Calculated properties

[DFT-r2SCAN] VTiGeC [P-3m1]: occupation n_3d per Ti atom = 2.9, DOS-weighted average of E − EF over occupied Ti 3d states = -2.74 eV, occupation n_3d per V atom = 3.9, DOS-weighted average of E − EF over occupied V 3d states = -2.66 eV, occupation n_4s per Ge atom = 1.5, DOS-weighted average of E − EF over occupied Ge 4s states = -8.92 eV
[DFT-r2SCAN] MgLa2Ca [Immm]: imaginary part of the dielectric constant due to interband transitions at 3 eV = 6.6, imaginary part of the dielectric constant due to interband transitions at 5 eV = 2.9
[r2SCAN+rVV10] BiS2 [P21]: C46 = -0.1 GPa
[DFT-r2SCAN] Cu3Pd4Te [Fmmm]: imaginary part of the dielectric constant due to interband transitions at 0.5 eV = 39, imaginary part of the dielectric constant due to interband transitions at 0.75 eV = 36, imaginary part of the dielectric constant due to interband transitions at 1 eV = 33, imaginary part of the dielectric constant due to interband transitions at 1.25 eV = 29, imaginary part of the dielectric constant due to interband transitions at 1.5 eV = 26, imaginary part of the dielectric constant due to interband transitions at 2 eV = 20
[DFT-r2SCAN] NaSi3BO8 [P-1]: effective hole mass along a direction 10 degrees from the crystallographic b axis = 11 m0, hole mass 15° off [111] = 22 m0, hole mass 13° off [10−1] = 46 m0
[DFT-r2SCAN] RhYBC [P4/nmm]: average net Bader charge per Y atom = 1.91 e, average net Bader charge per Rh atom = -0.43 e, average net Bader charge per B atom = 0.76 e, average net Bader charge per C atom = -2.25 e
[DFT-r2SCAN] Ga3CuTi2 [Cm]: ΔEf = -0.41 eV atom⁻¹
[r2SCAN+rVV10] C20H15NS [P21]: occupation n_3p per S atom = 3.8, sulfur 3p band centre (filled states only, valence band top at zero) = -3.82 eV
[DFT-r2SCAN] BiBO3 [P2/c]: electron effective mass for density of states calculations = 1.7 m0, effective density of states in the conduction band at 300 K = 5.7e+19 cm^-3, energy distance from the lowest conduction band to the next = 0.00 eV, hole mass = 1.1 m0, mdh* = 1.8 m0, Nv at 300 K = 6e+19 cm^-3
[r2SCAN+U] PuCs2I6 [Fm-3m]: magnitude of the Pu spin magnetic moment with spin-orbit coupling = 4.12 μ_B
[DFT-r2SCAN] InNa2K3O4 [P21/c]: bulk modulus B0 = 45 GPa
[r2SCAN+U+rVV10] CrIn2CsCl6 [Pmn21]: E above hull = 54 meV atom⁻¹, volumetric mass density = 3.65 g/cm^3
[r2SCAN+U+rVV10 shifted to the HSE06 gap] NiSnF4 [C2]: direct absorption onset at α = 1 μm⁻¹ = 4.08 eV, computed E_onset − Eg = 0.02 eV, direct absorption onset at α = 10 μm⁻¹ = 4.29 eV, direct-transition absorption coefficient α(589 nm) = 0.00 per μm, photovoltaic efficiency limit of a 0.5 μm film from direct optical transitions = 0.0 %
[r2SCAN shifted to the HSE06 gap] YbSiN2 [P21/c]: RI at 589 nm (along b) = 2.48, principal index of refraction at λ = 589 nm with vibration direction 12° from c = 2.48, n(589 nm) at 33° from the a axis = 2.54
[r2SCAN+rVV10] AuAg2SiTe4 [I-42m]: bulk modulus B0 = 54 GPa
[DFT-r2SCAN] AgPt4La2P3 [P-4m2]: Vzz at the La nucleus = 2.64 ×10²¹ V/m², EFG asymmetry parameter η at the La site = 0.09, magnitude of the La quadrupole coupling constant = 13.2 MHz, highest zero-field quadrupole resonance frequency of the La nuclei = 2.82 MHz, Vzz at the Ag nucleus = 4.38 ×10²¹ V/m², EFG asymmetry parameter η at the Ag site = 0.00
[DFT-r2SCAN] Zn3Pd4Hf [Pmma]: imaginary part of the dielectric constant due to interband transitions at 0.5 eV = 74, imaginary part of the dielectric constant due to interband transitions at 0.75 eV = 53, imaginary part of the dielectric constant due to interband transitions at 1 eV = 54, imaginary part of the dielectric constant due to interband transitions at 1.25 eV = 29, imaginary part of the dielectric constant due to interband transitions at 1.5 eV = 20, imaginary part of the dielectric constant due to interband transitions at 2 eV = 13
[r2SCAN+U] TiNiLu2O6 [R-3]: computed bandgap energy = 3.40 eV
[DFT-r2SCAN] Cs2H2SiP4O14 [P-1]: electron effective mass along an axis tilted 4 degrees from [1−10] = 0.50 m0, electron effective mass along an axis tilted 19 degrees from [110] = 0.52 m0, me* at 8° from c = 0.54 m0
[DFT-r2SCAN] Au2Ca4Ge [R-3m]: unscreened plasma frequency = 3.14 eV, vF,rms = 5.92 ×10⁵ m/s, electrical resistivity times electron MFP = 30.7 ×10⁻¹⁶ Ω m², ωp,min = 3.07 eV, maximum plasma energy ħω_p = 3.27 eV, resistivity–mean free path product along the best axis = 28.5 ×10⁻¹⁶ Ω m²
[DFT-r2SCAN] Pd3NiY4 [Pmm2]: bare conduction-electron plasma energy Ep = 4.38 eV, smallest principal Drude plasma energy ħω_p = 3.21 eV, lowest plasmon frequency = 11.62 eV, plasmonic quality factor −ε1/ε2 at 633 nm = 0.11, solar absorptance at zero transmittance = 43 %, luminous transmittance of a 10 nm thick film = 30 %
[DFT-r2SCAN] InNbTa2 [P4/mmm]: V/N = 18.8 Å3/atom
[r2SCAN+rVV10] C20H16O2 [P-1]: electron effective mass along an axis tilted 12 degrees from [110] = 8.6 m0, electron effective mass along an axis tilted 17 degrees from [1−10] = 19 m0
[r2SCAN+rVV10] La6As5 [C2/m]: shear modulus = 34.5 GPa, Young's modulus = 86.3 GPa, Poisson's ratio (μ) = 0.25, volumetric mass density = 5.79 g/cm^3, K = 57.7 GPa, elastic anisotropy (universal index) = 1.0
[DFT-r2SCAN] GaPd2La2 [P4/mbm]: V/N = 23.7 Å3/atom
[r2SCAN+rVV10 shifted to the HSE06 gap] C12H14I2N2O8 [P-1]: refractive index for 589 nm light polarised at an angle of 25° to the b-axis = 1.65, n(589 nm) at 24° from the a axis = 1.85, principal index of refraction at λ = 589 nm with vibration direction 18° from c = 1.87
[DFT-r2SCAN] PtPdZr2 [Amm2]: occupation n_4d per Zr atom = 2.9, DOS-weighted average of E − EF over occupied Zr 4d states = -2.56 eV, occupation n_4d per Pd atom = 9.1, DOS-weighted average of E − EF over occupied Pd 4d states = -4.02 eV, occupation n_5d per Pt atom = 8.8, DOS-weighted average of E − EF over occupied Pt 5d states = -4.16 eV
[DFT-r2SCAN] Ba5AlIr2O11 [Pnma]: largest spin magnetic moment in an atom-centered sphere = 0.38 μ_B, min E(other magnetic orders) − min E(altermagnetic orders) = -12 meV per magnetic atom
[DFT-r2SCAN] InNi2Se2S [Cc]: average net Bader charge per Ni atom = 0.58 e, average net Bader charge per In atom = 1.12 e, average net Bader charge per Se atom = -0.69 e, average net Bader charge per S atom = -0.89 e
[DFT-r2SCAN] Zn4Ti5Zr [P4/mmm]: first-neighbor distance r(Ti–Zn) = 2.70 Å, first-neighbor distance r(Zr–Ti) = 3.02 Å
[DFT-r2SCAN] Al3Os2 [I4/mmm]: Re εr at 633 nm wavelength = 10, imaginary part of the dielectric function at 633 nm = 10
[DFT-r2SCAN] Cd2Tm [P6/mmm]: worst-axis ρ0λ = 14.1 ×10⁻¹⁶ Ω m²